Formula & System & Functional & Remark & Result \\
\hline
unsupported (101̄1) film of hexagonal (P-3m1) La₂O₃, 6 cation layers thick & indexed using lattice parameters 3.9, 3.9 and 6.1 Å, 2×1 simulation cell, 3 HF per 55 Å² added to each of the two surfaces & one-shot HSE06 on r²SCAN+rVV10 orbitals and geometries & not checked against measurements & γ_surf (mean of both faces, relative to the crystal and free HF at 0 K) -1.1 J/m^2; energy referenced to the hexagonal bulk (P-3m1) and free HF at 0 K -306.1 meV per cation; energy of adsorption on the initially bare film, per HF (negative when energetically favoured) -2.591 eV \\
a free-standing (100) film of 6 cation layers cut from β (C2/m) Ga2O3 & indexed on a 12.2 × 3.0 × 5.8 Å cell, 2×1 cell, with 5 H2O taken up on each face per 35 Å² cell & r²SCAN+rVV10 & this method missed its lab check & γ_surf (mean of both faces, relative to the crystal and free H2O at 0 K) -1.0 J/m^2; energy of adsorption on the initially bare film, per H₂O (negative when energetically favoured) -0.827 eV \\